Computed values

compound, space group, case, functional, remark, result
L10 NiFe, P4/mmm, "(110) surface, 10.5 Å film", r2SCAN, doubtful, spin polarisation of the electronic states near the Fermi level -66.93 %
CsCl-type SiRu, -, -, MS2, -, density of states N(E) averaged over approximately E_F ± 0.4 eV 0.134 states/eV per atom
GaSe, P-6m2, "ultrathin sheet, 2-layer", LDA, -, cleavage energy E_cl 0.14 J/m^2
Mo2WTaP4, Amm2, "substitutional S on the P site (next to 3 Mo, 1 Ta and 2 W), dopant: S, 25%", r2SCAN, -, a-axis length 3.251 Å; b 6.428 Å; c-axis lattice parameter 11.31 Å; average distance from the impurity site to the 6 nearest atoms 2.474 Å; volumetric strain based on volume per atom -0.072 %